DFT results

## Pm-3m TbHg(110) on F-43m CdTe(110)
r2SCAN+rVV10 results
remark: this method failed a lab check: work of separation
work of separation (WoS): 1.32 J/m²

## Fm-3m LaTe(100) on Fm-3m ZrO2(111)
r2SCAN+rVV10 results
remark: this method failed a lab check: work of separation
work of separation (WoS): 0.78 J/m²